First-principles data

[r2SCAN] In3NiRh2(10-10) surface (P-3m1), 11.6 Å film: surface energy = 1.29 J/m²
[LDA] InAu(10-10) surface (P63/mmc), 11.2 Å film (remark: doubtful: it includes the strain energy of another functional's geometry): surface energy = 0.93 J/m²
[r2SCAN] Al5Co4Fe(110) surface (P4/mmm), 4.0 Å film (remark: doubtful): surface energy = 2.13 J/m²
[r2SCAN] NiLa2Sb(010) surface (Pnma), 9.0 Å film: surface energy = 1.08 J/m²
[r²SCAN+SOC] Au8Ge(110) surface (I4/mmm), 18.5 Å film (remark: doubtful: it includes the strain energy of another functional's geometry): surface energy = 1.05 J/m²
[r²SCAN+SOC] Au (R-3m), (0001) surface, 14.3 Å film: surface energy = 0.89 J/m² [measured: Au (Fm-3m): mean surface energy 1.4 J/m² (solid-vapor)]
[LDA] TiRh2 (Pnma), (100) surface, 10.5 Å film (remark: doubtful: it includes the strain energy of another functional's geometry): surface energy = 3.04 J/m²
[r²SCAN+rVV10] GaNiPtSc(10-10) surface (P63mc), 10.8 Å film (remark: doubtful: it includes the strain energy of another functional's geometry): surface energy = 2.25 J/m²
[r2SCAN] AgZnPO4 (I-4), (100) surface, 7.7 Å film: surface energy = 0.64 J/m²
[PBEsol] MoNb5(010) surface (Cmmm), 6.8 Å film: surface energy = 2.44 J/m²
[PBEsol] Cd4S3Se (C2/m), (010) surface, 9.6 Å film: surface energy = 0.71 J/m²
[MACE-MPA-0 (machine-learned potential)] NiCu2O3(010) surface (Pmmn), 9.3 Å film (remark: not the ground state): surface energy = 1.12 J/m²
[MACE-MPA-0 (machine-learned potential)] Mg2ZrO4 (C2/m), (010) surface, 8.3 Å film: surface energy = 1.22 J/m²
[HSE06] BiIn3Ag2(110) surface (Fmm2), 9.9 Å film (remark: doubtful: it includes the strain energy of another functional's geometry): surface energy = 0.48 J/m²
[PET-OMAD-S (machine-learned potential)] Pt8Mg(110) surface (I4/mmm), 11.7 Å film: surface energy = 2.01 J/m²
[HSE06] GaAgMg2Se4(100) surface (I-42m), 14.9 Å film: surface energy = 0.68 J/m²